First-principles data

When BiMnO3 (perovskite) is measured, the density is 8.43 g/cm³ (from unit-cell volume).
Q: What does r²SCAN+rVV10 give for bismuth manganite (P63cm, No. 185)?
A: The volumetric mass density is 7.82 g/cc and the cohesive energy is 4.58 eV atom⁻¹.